- thermal ALD of Ir on Ir(111) using Ir(Me-amd)(CO)2 and HCOOH, doses: 10 Pa for 2 s then 100 Pa for 10 s, with 5 s purges, Me-amd: N,N'-dimethylacetamidinate: a mean-field microkinetic model on rev-vdW-DF2 (worse than guessing on published processes) (remark: this model missed its lab check; the model has no sink for the precursor's carbon, so any that stays limits growth; no growth of Ir, with solid C favoured; that may be false, as this functional puts deposition too far uphill) net growth per cycle (GPC) of Ir at 100 °C 0.019 atoms/nm²